The reaction N-H* + SiHCl3 → N-SiCl3* + H2 (first ligand exchange) on (0001) face of β-Si$_{3}$N$_{4}$ bearing 6.0 NH$_{2}$ and 6.0 NH per 100 Å² (cell area 1.50 nm²) was studied in r2SCAN+rVV10, where its new Si-N bond length in the product equals 1.66 angstrom and its new H-N bond length in the product equals 1.03 angstrom.
The reaction N-H* + SiMe3(NMe2) → N-SiMe3* + HNMe2 (first ligand exchange) on 2×1-reconstructed Si(100) with NH$_{2}$ and H sharing each dimer and no alternation of the NH$_{2}$ side along the row (1.18 nm² supercell) was studied in r2SCAN+rVV10, where its length of the newly formed Si-N bond in the product equals 1.73 angstrom.
Within r2SCAN+rVV10, the reaction OH* + triazole → C2H2N3* + H2O (triazole = 1,2,4-triazole) on amorphous SiO$_{2}$ with 4.1 OH/nm² (surface cell area 1.45 nm²) (remark: one patch of a glass that a learned potential made; the slab has a lower form) is found to have a Si–N bond length of the newly formed bond in the product of 1.76 angstrom.
Within r2SCAN+rVV10, the reaction Si-H* + Hf(NMe2)4 → Si-NMe2* + HfH(NMe2)3 (Hf(NMe2)4 = tetrakis(dimethylamido)hafnium) on Si0.5Ge0.5(100)-(2×1), with one H on each dimer atom (1.22 nm² cell) (remark: one random arrangement of the alloy) is found to have a Si–N bond length of the newly formed bond in the product of 1.73 angstrom.